Calculated properties

Formula; Symmetry; Case; Functional; Remark; Result
B2CV6; R-3, no. 148; -; DFT-HSE06; -; theoretical bandgap 0.00 eV
Mo6Nb3W; P21/m, no. 11; -; HSE12s; -; theoretical bandgap 0.00 eV
Mg2AuAg; Fm-3m; (110) surface, 4.6 Å film; DFT-PBEsol; doubtful; DOS within ~0.2 eV of EF 0.538 states/eV per atom
Co3NiPd; Cmcm, no. 63; -; DFT (LDA); doubtful: it includes the strain energy of another functional's geometry; formation energy from the elements 0.07 eV/atom
ZnIr2Sn2; P-3m1; -; DFT-r2SCAN; -; "length of lattice vector a 4.360 Å; length of lattice vector c 5.492 Å; theoretical density 12.62 g/cm^3; mean NN distance 2.682 Å; minimum distance between any two atoms 2.679 Å"
AlRu4Ti5; P4/mmm, no. 123; neutral Al-site vacancy, 40-atom cell; r²SCAN+D3(BJ); -; DOS within ~0.4 eV of EF 0.415 states/eV per atom
Pd8InAl2; C2/m; -; PET-OMat-S (machine-learned potential); -; formation energy from the elements -0.60 eV/atom
Fe3GeSn; -; film with its surfaces parallel to the (10-11) planes, about 8 Å thick (on the ordered crystal's own axes), with Os for the outermost Fe; mBEEF; -; work function 4.82 eV